Computed values

## c-In₂O₃, substitutional Y on the In site, charge +1, spin 1/2, on the In site with 6 O at a mean 2.19 Å, about C2 symmetry, nucleus: In with 6 O at 2.15 to 2.18 Å, 2.15 Å from the atom with the most spin
DD-PBE0 on HSE06 geometries results
remark: the isotropic part lacks core polarization
¹¹⁵In isotropic hyperfine constant: -244 MHz
axial component of the ¹¹⁵In hyperfine tensor, (A∥ − a_iso)/2: -7.35 MHz

## InGaZnO₄ [P2/m], complex of an In monovacancy and substitutional W on the In site, Ga and Zn ordered in rows, charge +1, spin 1/2, on the In site with 6 O at a mean 2.19 Å and the In site with 6 O at a mean 2.19 Å, about C1 symmetry, nucleus: In with 6 O at 2.14 to 2.22 Å, 5.06 Å from the atom with the most spin
DFT-HSE06 results
remark: the isotropic part lacks core polarization
¹¹⁵In isotropic hyperfine constant: -5.49 MHz
axial component of the ¹¹⁵In hyperfine tensor, (A∥ − a_iso)/2: 0.28 MHz